Calculated properties

| Formula | Space group | System | Method | Remark | Result |
|---|---|---|---|---|---|
| CoNiPt₂ | P4/mmm | - | DFT-r2SCAN | - | modulus of elasticity in shear 104 GPa; E-modulus 271 GPa |
| ordered K₀.₅Na₀.₅MgSi₂O₅F | C2/m | - | DFT-r2SCAN | - | modulus of elasticity in shear 29 GPa; E-modulus 76 GPa |
| TbCrB₄ | Pbam | - | DFT-r2SCAN | 4f moments left out | total magnetic moment per atom 0.0 μ_B/atom |
| LaMg4Ni2 | I4/mmm | - | DFT-r2SCAN | - | total magnetic moment per atom 0.0 μ_B/atom |
| Sc₃AlO₆ | R3̄ | - | DFT-HSE06 | - | computed band gap E_g 6.3 eV |
| TiPd₃Pt₄ | I4/mmm | - | derived from ABINIT (r²SCAN) and from the RPA on formation and cohesion (on r²SCAN's orbitals) | - | abs(ΔE_f(RPA) − ΔE_f(DFT)) 0.009 eV/atom |
| Sr2OTe | P4/nmm | - | HSEsol | - | computed band gap E_g 2.7 eV |
| Pd₁₅PtCd₄ | P4/mmm | (100) surface plane | DFT-r2SCAN | - | specific surface energy 1.5 J/m2 |
| Rb₂As₃ | Fmmm | - | DFT-HSE06 | - | computed minimum direct band gap 0.94 eV |
| BaNi₈As₄ | I4/m | - | r²SCAN+DMFT at 600 K with a fixed double counting | - | magnetic-ion PDOS normalized to the total DOS at the poorer DMFT gap edge (0 when the gap is absent or determined by a wide band) 0.00 % |
| ordered AgTe₀.₅S₁.₅ | Cc | carriers: holes | DFT-HSE06 | - | m_h* in the lightest direction (HSE06) 0.63 mₑ; largest principal hole effective mass (HSE06) 3.21 mₑ; assured HSE06 hole DOS effective mass 2.07 mₑ; p-type Fermi surface complexity factor calculated with the HSE06 hybrid functional 2.4; assured N_v*K* for holes (HSE06) 2.4; smallest HSE06 direct gap between the top two valence bands near the band edge 0.12 eV |
| Ti3GaN | Cmcm | - | DFT-r2SCAN | - | formation enthalpy -1.2 eV/atom |